Simulation summary

At the r²SCAN level, Al$_{3}$Au$_{8}$ (R-3c, no. 167) shows a DOS within ~0.4 eV of E$_{F}$ of 0.188 states/eV per atom. At the MACE-MPA-0 (machine-learned potential) level, ordered Hf$_{0.75}$Zr$_{0.25}$Fe (P4/mmm, no. 123) shows a frequency of the lowest Γ-point optical mode (negative values denote imaginary frequencies) of 54.27 cm-1. According to r²SCAN, NiCo (Pmmn, no. 59) has an a of 4.010 Å, a cell length b of 7.487 Å and a lattice parameter c of 4.233 Å. According to mBEEF, the (100) surface of MnIr2Co (I-4m2) (7.3 Å film) (remark: doubtful) has a workfunction of 4.91 eV. At the r²SCAN level, Ni substituting for Pt (next to 8 Pt and 4 V) in TiVPt6 (P4/mmm) (1 in 24) (remark: doubtful) shows an energy of substitution of 0.51 eV. According to GGA-PBEsol, $\mathrm{Sn_{As}}$ in AlNa$_{3}$As$_{2}$ (Ibam, no. 72) (on 1 of 16 sublattice sites) has a net spin magnetic moment per cell of 1 μ_B and a largest local magnetic moment (spin contribution) of 0.208 μ_B. According to GGA-PBEsol, a (100)-oriented CoZrHfSi$_{2}$ surface (I-4m2, no. 119) (t$_{film}$ = 7.6 Å) has a net magnetic moment μ of 0.00 Bohr magnetons per atom. According to BEEF-vdW, $\mathrm{H_{i}}^{0}$ in Al$_{3}$Cu$_{2}$Pt$_{3}$ (P4mm, no. 99) (vs. pure elements, 32 atoms/cell) (remark: doubtful: it includes the strain energy of another functional's geometry) has an E$_{f}$ of 0.78 eV.